DFT results

Formula; Symmetry; Functional; Result
La2YMg2 (11-20); R-3m, no. 166; r2SCAN meta-GGA; work function Φ 3.38 eV
Ba2MgB2N4; I-42d; DFT (PBEsol); "shear modulus 17 GPa; E-modulus 46 GPa"
La2BiO2; Ibam, no. 72; r2SCAN meta-GGA; mean atomic volume 23.9 A^3/atom
ErZrRu2; Fm-3m, no. 225; r2SCAN+U; "shear modulus 81 GPa; E-modulus 207 GPa"